First-principles data

formula  symmetry  case  functional  remark  result
alpha-quartz SiO2  P3_221, #154  Ga_Si, charge +1, spin 1, about C1 symmetry, nucleus: O with 2 Si at 1.59 to 1.64 Å, 2.56 Å from the atom with the most spin  PBEsol on HSE06 geometries  HSE06, which gave the structure, may spread the hole too far  ¹⁷O hyperfine coupling (Axx + Ayy + Azz)/3 -0.33 MHz; ¹⁷O dipolar hyperfine coupling T (A∥ = a_iso + 2T) -4.52 MHz; e²qQ/h for ¹⁷O -4.80 MHz; atomic spin population (Voronoi partitioning) 0.057 electrons
baddeleyite-type HfO2  -  C_i, charge -1, spin 1/2, about C1 symmetry, nucleus: O with 3 Hf at 2.03 to 2.15 Å, 2.65 Å from the atom with the most spin  HSE06 hybrid DFT  this charge is never the stable one  ¹⁷O hyperfine coupling (Axx + Ayy + Azz)/3 -14.4 MHz; ¹⁷O dipolar hyperfine coupling T (A∥ = a_iso + 2T) -5.93 MHz; e²qQ/h for ¹⁷O 1.10 MHz; quadrupolar asymmetry parameter ηQ 0.64; atomic spin population (Voronoi partitioning) 0.037 electrons; local s-channel spin population (PAW-sphere projection) 0.002 electrons